Calculations on monoclinic CoNiPd (space group C2/m, No. 12) with DFT (r2SCAN) yield a site moments (Co) of 2.12 μB, a site moments (Ni) of 0.85 μB and a site moments (Pd) of 0.28 μB. Calculations on monoclinic Li2In2SiSe6 (space group Cc, No. 9) with r²SCAN+rVV10 yield an electron density of states mass of 0.34 m_e, an effective density of conduction states at 300 K of 4.9e+18 per cm³, a distance to the next conduction band of 0.52 eV, a hole mass of 1.3 m_e, a hole density of states mass of 1.6 m_e and an effective density of valence states at 300 K of 5.2e+19 per cm³. Calculations on hexagonal Sr2PtCuP2 (space group P-6m2, No. 187) with DFT (r2SCAN) yield an absorption of a small sphere in water (400 to 700 nm) of 19 μm²/μm³ and an absorption of a small sphere in water (700 to 1350 nm) of 6.7 μm²/μm³. With r²SCAN+rVV10, we obtain for tetragonal praseodymium bismuthide (PrBi) (space group P4/mmm, No. 123) a plasma frequency of 3.82 eV, a rms Fermi velocity of 7.72 ×10⁵ m/s, a resistivity times mean free path of 28.5 ×10⁻¹⁶ Ω m², a lowest plasma frequency of 2.52 eV, a highest plasma frequency of 5.57 eV and a resistivity times mean free path along best axis of 15.3 ×10⁻¹⁶ Ω m². Calculations on cubic HfAl7 (space group Fm-3m, No. 225) with DFT (r2SCAN) yield a calculated band gap of 0.00 eV. With r²SCAN shifted to the HSE06 gap, we obtain for monoclinic K3PuO4(OH)2·2H2O (space group P2_1/c, No. 14) an onset of direct absorption at 1 per μm of 3.66 eV, a calculated onset above band gap of 0.35 eV, an onset of direct absorption at 10 per μm of 3.75 eV, a direct absorption at 589 nm of 0.00 per μm and an efficiency of an ideal solar cell 0.5 μm thick by direct absorption of 0.7 %. Calculations on rhombohedral K2UW3O12 (space group R-3m, No. 166) with r²SCAN+U yield a volume of 16.2 Å³/atom. With DFT (r2SCAN), we obtain for monoclinic Rh4GeSb3 (space group Pm, No. 6) a mean interband ε2 from 800 to 2500 nm of 17.